DFT results

Task: estimate the r²SCAN with spin–orbit coupling result for electron transport in AuTeI in P2<sub>1</sub>/c, No. 14 (remark: The undoped crystal's own electrons and holes change the coefficient by 10 μV/K or more up to 10¹⁹ per cm³ at 900 K, and the second set's often at heavier doping and lower temperature too. Those values hang on the gap, and on giving electrons and holes the same relaxation time. r2SCAN usually makes a gap too narrow. HSE06 gives these bands a gap of 1.15 eV).
Answer: Seebeck coefficient α for a doping density of 1e+18/cm³ at 600 K -697 uV/K, Seebeck coefficient α for a doping density of 1e+19/cm³ at 600 K -505 uV/K, Seebeck coefficient α for a doping density of 1e+20/cm³ at 600 K -308 uV/K and Seebeck coefficient α for a doping density of 1e+21/cm³ at 600 K -121 uV/K

Task: estimate the r²SCAN+rVV10 result for YCl<sub>3</sub> in C2/m, No. 12 (T = 300 K).
Answer: median free path of the heat carriers 9.1 nm, median v<sub>g</sub> (heat carriers) 1.6 km s⁻¹ and median relaxation time τ of the heat carriers 5.4 ps